First-principles data

| compound | functional | remark | result |
|---|---|---|---|
| single Cr atom adsorbed on Cu(110) | transition-state theory on r2SCAN+rVV10 | this method missed its lab check on barriers; only a scale, as the barrier is under 3 kT | single-path hopping rate in the most favorable direction at 400 °C 1.2e+11 s⁻¹ |
| single Al atom adsorbed on Mo(211) | transition-state theory on PBEsol with r2SCAN+rVV10's prefactor | the same calculation in r2SCAN+rVV10 missed its lab check on barriers | single-path hopping rate in the most favorable direction at 25 °C 310000 s⁻¹; single-path hopping rate in the most favorable direction at 100 °C 8.4e+06 s⁻¹; single-path hopping rate in the most favorable direction at 250 °C 3.7e+08 s⁻¹; single-path hopping rate in the most favorable direction at 400 °C 3e+09 s⁻¹ |